DFT results

Q: What does r2SCAN give for rock-salt SSn [Fm-3m]?
A: The mean Bader charge (Sn) is 1.06 e and the mean Bader charge (S) is -1.06 e.

Task: estimate the r2SCAN result for Ba2Pt6InAl [R-3m].
Answer: quadrupole coupling size (In) 428 MHz, highest NQR line (In) 71.4 MHz, field gradient Vzz (Al) 5.34 ×10²¹ V/m², field gradient's asymmetry (Al) 0.00, quadrupole coupling size (Al) 18.9 MHz and highest NQR line (Al) 5.68 MHz